DFT results

HSE06 run on IrNiCu2 in P4mm finished: calculated band gap = 0.00 eV
PBEsol run on CsK3RbF5 in Cm finished: mean electronic relative permittivity = 2.153, long-wavelength refractive index (mean over directions) = 1.468
rMS-RPBEl run on CuNiTe in F4̄3m, #216, -3% (001) biaxial strain, out-of-plane dimension fixed finished: calculated band gap = 0.00 eV
PBEsol run on In5P2As2Sb in Imm2 finished: energy of formation = -0.14 eV/atom